According to PBEsol ΔSCF on r2SCAN+rVV10 geometries, a surface Ru atom (bonded to H and 9 Ru, and to C of the adsorbate; level with the adsorbate-free surface's top heavy atom; one of 4 alike) beside intact adsorbed Mo(C6H6)2 on bare Ru(0001) surface (at a coverage of 0.99/nm²) (remark: its lab check passed, but had no case like this; partly dissociated, with a bond stretched by over 18%; at best metastable, as a reacted form is lower) has a Ru 3d5/2 core-level binding energy (CLBE, Fermi-level reference, aligned to one measured peak) of 279.69 eV and a ΔBE(Ru 3d5/2) vs. the substrate peak of -0.30 eV. According to PBEsol ΔSCF on r2SCAN+rVV10 geometries, a surface Ru atom (bonded to 6 Al and 4 Ru, and to C of the adsorbate; level with the adsorbate-free surface's top heavy atom) beside intact adsorbed COS on bare, unpassivated (110) RuAl (at a coverage of 1.00/nm²) (remark: its lab check passed, but had no case like this; its calibration, in a metal, may not carry over; at best metastable, as a reacted form is lower) has a Ru 3d5/2 core-level binding energy (CLBE, Fermi-level reference, aligned to one measured peak) of 278.90 eV.